We ran transition-state theory on r2SCAN+rVV10 on the reaction Si-C + H2 → Si-H + H-C of one molecule with one Si-C bond in amorphous SiOCN with 11% H (modelled as Si40O40N18C10H14) (at one 1.84 Å bond picked as typical, with the attacked Si bonded to 1 O, 2 N and 1 C, and the leaving C to 2 H and 2 Si at angles of 106°, 113° and 114° to the bond) (remark: not checked against measurements; the glass is a bond-switching model; other bonds change too; no tunnelling or back reaction) and found that its log10 of the attempt frequency in s⁻¹ at 900 °C, including the zero-point energy factor is 8.7.
When a surface In atom (bonded to 4 O, and to C of the adsorbate; 1.4 Å below the adsorbate-free surface's top heavy atom) beside reacted CO (turned into CHO2 (with OH from the slab, on In and Zn)) on InGaZnO4 (amorphous, 6.9 surface OH per nm²) (coverage 0.86 per nm²) is calculated with r2SCAN ΔSCF on r2SCAN+rVV10 geometries (remark: its lab check passed, but had no case like this; one small patch, and a learned potential made the glass; the surface is metastable, as it has a lower form; other products may be lower), the binding energy offset of the indium 3d5/2 photoemission peak from the substrate's own peak is 0.64 eV, the initial-state contribution to the In 3d5/2 core-level shift relative to the substrate peak is 0.48 eV and the final-state contribution to the In 3d5/2 core-level shift relative to the substrate peak is 0.16 eV.
We ran r2SCAN (VASP) on Ga on Ag's site at the intrinsic stacking fault on (111) in silver in Fm-3m (remark: not checked against measurements) and found that its ΔE_seg (site adjacent to the fault plane, nearest position, negative = segregation favored) is -0.017 eV.
We ran rev-vdW-DF2 on atomic Co adsorbed on Al/Co-terminated CoAl(110) (remark: the program warned about an electronic state) and found that its net charge of the adsorbed species by Bader analysis is -0.37 e, its adsorption-induced work function shift Δφ for a surface area of 0.91 nm² per adsorbate is -0.39 eV and its highest harmonic vibrational frequency of the adsorbate is 228 cm^-1.